Computed values

## amorphous SiO2 with 4.1 OH per nm², band of the O-H stretch of hydrogen-bonded OH bonded to Hf (one mode per cell) at the reacting site before the step O-H* + O-Hf(OH)3* → (O)2Hf(OH)2* + H2O (earlier: HfCl4 binds at O-H and loses Cl as HCl, then H2O replaces the grafted group's Cl with OH, releasing HCl (three times)), 1.5 nm² cell
rev-vdW-DF2 results
remark: such values missed their lab check in r2SCAN+rVV10; one small patch, and a learned potential made the glass
harmonic frequency ω: 3635 cm-1